Computed values

The initial uptake of Si2Cl6 after the inhibitor (dimethylamino)trimethylsilane (100 Pa; a full layer wherever it stays) on clean Cu(111) vs. methylated amorphous SiO₂ as a proxy for SiOCH, with Si-CH₃ and OH densities of 2.8 and 1.4 nm⁻² (10 Pa precursor partial pressure) was studied in transition-state theory on rev-vdW-DF2//r²SCAN+rVV10 (no better than guessing on published processes) (remark: this method missed its lab check on sticking probabilities; first steps on ideal surfaces, not a film's selectivity; one patch of a glass that a learned potential made; the slab may have a lower form; this approach missed its lab check on selectivity; uptake on Cu(111) may be too low; uptake on SiOCH may be too low), where its log10(R_Cu(111)/R_SiOCH) for uptake at 250 °C equals 7.3 and its log10(R_Cu(111)/R_SiOCH) for uptake at 400 °C equals 5.9.

Within r²SCAN+rVV10//rev-vdW-DF2, an adlayer of MeCp on Hf/N-terminated HfN(100) (slab cell with a surface area of 1.54 nm²) (remark: not checked against measurements) is found to have a ΔEf per adsorbate at 0.6 nm^-2 vs. CH₄(g) and H₂(g), mean of 4.98 eV, a ΔEf per adsorbate at 1.3 nm^-2 vs. CH₄(g) and H₂(g), mean of 5.03 eV, a ΔEf per adsorbate at 1.9 nm^-2 vs. CH₄(g) and H₂(g), mean of 5.02 eV, a ΔEf per adsorbate at 2.6 nm^-2 vs. CH₄(g) and H₂(g), mean of 5.05 eV and a ΔEf per adsorbate at 3.2 nm^-2 vs. CH₄(g) and H₂(g), mean of 5.47 eV.

the reaction MoOCl4* → MoOCl3* + Cl* on Mo(321) precovered with 10.8 H per nm² (1.11 nm² cell) was studied in r²SCAN+rVV10//rev-vdW-DF2 (remark: the same calculation in rev-vdW-DF2 missed its lab check on clean surfaces' barriers; the top lies below the separated reactants or products), where its saddle-point energy with respect to the gaseous reactant equals -5.82 eV and its ΔΔE_TS (covered − clean, each vs. gas phase) equals 1.71 eV.

An ordered monolayer of the thiol C6H6S (R-SH → RS* + ½ H2, R = phenyl) on bare Pt(111) (5 molecules per nm², 2 per cell) was studied in optB88-vdW on rev-vdW-DF2 geometries (remark: this kind of calculation missed its lab check; such changes were mostly too negative; noisy by about 0.05 eV), where its ΔΦ equals -2.43 eV.